| Crystal | Space group | Theory | Lattice thermal conductivity along the most conductive direction at room temperature from the Boltzmann transport equation with HSE06 [W/(m K)] |
|---|---|---|---|
| Mg₂OS | Pmmn, No. 59 | HSE06 | 11.13 |